First-principles data

* RuBiAs in P21/c: DFT (r2SCAN) formation energy -0.14 eV per atom
* SrCaIr3Rh in R3m: PET-MAD-S 1.6 (machine-learned potential) formation energy -0.41 eV per atom
* TiMo2S5Se in Cm, sheet, 1 layer: DFT (r2SCAN) (remark: doubtful: it includes the strain energy of another functional's geometry) formation energy -1.02 eV per atom
* Ta3NbAs2P2 in Cm: DFT (PBEsol) formation energy -0.83 eV per atom
* Na4Zn2TiSnS2Se6 in Cm: DFT (PBEsol) formation energy -0.84 eV per atom
* BaSrCa2Zn4Sn4 in C2/m: PET-OMat-S (machine-learned potential) formation energy -0.51 eV per atom
* PbBrI in Pnma: rMS-RPBEl (remark: doubtful: it includes the strain energy of another functional's geometry) formation energy -0.67 eV per atom
* Cs3RbRhO4 in Cm: DFT (PBEsol) formation energy -1.19 eV per atom
* Ni4Au3In3 in P2/m: optB88-vdW (remark: doubtful: it includes the strain energy of another functional's geometry) formation energy -0.07 eV per atom
* CrPtNi3 in C2/m: r²SCAN+rVV10 (remark: doubtful: a missing or small moment may come from starting with too little spin, or none) formation energy 0.03 eV per atom
* Co3Ag2Cu3 in P3m1: DFT (r2SCAN) formation energy 0.20 eV per atom
* Al3GaS4Se2 in Cm: DFT (r2SCAN) formation energy -1.08 eV per atom
* Ni2In3Sn in Pn-3m: DFT-LDA formation energy -0.10 eV per atom
* Zr2Pt2SiGe in Pmn21: PET-OMat-S (machine-learned potential) formation energy -1.08 eV per atom
* La2Ni3PdAu3 in Cm: DFT (r2SCAN) formation energy -0.52 eV per atom
* CaMg5InGa in C2/c: hybrid DFT (HSE06) formation energy -0.18 eV per atom
* Mg3Y4Co2 in P2/m: optB88-vdW (remark: doubtful: it includes the strain energy of another functional's geometry) formation energy -0.20 eV per atom
* Zn3P2O8 in P-1: r²SCAN+D3(BJ) formation energy -2.14 eV per atom; vs measured: Zn3P2O8 (phase not stated): formation enthalpy -2892 kJ/mol, or -2.306 eV/atom (298 K)
* Nb4InC2Bi in P-6m2: DFT (r2SCAN) formation energy -0.41 eV per atom
* KBiS2 in P-3m1: PET-OMAD-S (machine-learned potential) formation energy -0.81 eV per atom
* TiTaAlN in P-6m2: hybrid DFT (HSE06) (remark: doubtful: it includes the strain energy of another functional's geometry) formation energy -1.02 eV per atom
* Ta5Pt in Cmmm: hybrid DFT (HSE06) (remark: doubtful: it includes the strain energy of another functional's geometry) formation energy -0.29 eV per atom
* FrZnAs in P-6m2: MS0 (remark: doubtful: it includes the strain energy of another functional's geometry) formation energy -0.40 eV per atom
* Sb4O2S2TeSe in Cm: DFT-LDA (remark: doubtful: it includes the strain energy of another functional's geometry) formation energy -0.68 eV per atom
* HfTi3Cu2 in P4mm: DFT (PBEsol) formation energy -0.12 eV per atom
* La3Cu2Zn in P4/mmm: r²SCAN+D4+SOC (remark: doubtful: it includes the strain energy of another functional's geometry) formation energy -0.16 eV per atom
* Ag2HPO4 in P3_112: hybrid DFT (HSE06) formation energy -1.31 eV per atom
* Zr2TiTe6 in C2/m: PET-MAD-S 1.6 (machine-learned potential) (remark: doubtful: it includes the strain energy of another functional's geometry) formation energy -0.98 eV per atom
* ZrTaSi in P-62m: PET-OMAD-S (machine-learned potential) formation energy -0.72 eV per atom
* Y6AsSe5 in C2/m: WC (remark: doubtful: it includes the strain energy of another functional's geometry) formation energy -1.91 eV per atom
* Zr2MoGe2 in P4/mbm: vdW-DF3-opt2 (remark: doubtful: it includes the strain energy of another functional's geometry) formation energy -0.71 eV per atom
* Rb2LiAlH6 in Fm-3m: MACE-MPA-0 (machine-learned potential) formation energy -0.30 eV per atom